{"formula": "LiCdPSe4", "sg": "I-4", "case": "(100) surface, 15.4 Å film", "xc": "LDA", "electron affinity [eV]": 3.97}
{"formula": "LaHBr2", "sg": "P6_3/mmc", "case": "2D slab, 3 layers", "xc": "vdW-DF2", "electron affinity [eV]": 4.04}
{"formula": "CdI2", "sg": "P-3m1", "case": "sheet, 3 layers", "xc": "LDA", "electron affinity [eV]": 4.27}
{"formula": "Ga4GeSb2Te", "sg": "I-42m", "case": "(100) surface, 12.1 Å film", "xc": "HISS", "electron affinity [eV]": 3.72}
{"formula": "MnSnSb2O8", "sg": "Cmmm", "case": "(010) surface, 10.2 Å film", "xc": "HSE", "remark": "not the ground state; doubtful", "electron affinity [eV]": 5.82}
{"formula": "ordered GeS0.25Se0.75", "case": "Te_Se (site 1 of 2) in a sheet, 16.7% Te", "xc": "PBEsol+SOC", "electron affinity [eV]": 3.43}
{"formula": "SrCuO4", "sg": "P-1", "case": "(001) surface, 6.1 Å film", "xc": "HSE", "electron affinity [eV]": 5.18}
{"formula": "SrGaAlSe4", "sg": "P4/nbm", "case": "(101) surface, 4.8 Å film", "xc": "HSE", "electron affinity [eV]": 2.96}
{"formula": "ordered Mg0.5Zn0.5Sn2O3", "sg": "Cm", "case": "2D slab, 2 layers", "xc": "MS0", "remark": "doubtful", "electron affinity [eV]": 3.36}
{"formula": "AuInTe2", "sg": "Pccm", "case": "2D slab, 2 layers", "xc": "TASK", "electron affinity [eV]": 3.82}
{"formula": "ordered Cd0.4Zn0.6Se", "sg": "I-4m2", "case": "(100) surface, 8.2 Å film", "xc": "LDA", "electron affinity [eV]": 4.29}
{"formula": "AgBGeO4", "sg": "I-4", "case": "(100) surface, 4.9 Å film", "xc": "LAK", "electron affinity [eV]": 3.10}